DFT results

| Formula | Method | F–H bond length in the adsorbate [Å] |
|---|---|---|
| HF adspecies on the Al termination of Al3Ti(110) | rev-vdW-DF2 | 0.95 |
| HF adsorbed on the Cu (111) facet | rev-vdW-DF2 | 0.95 |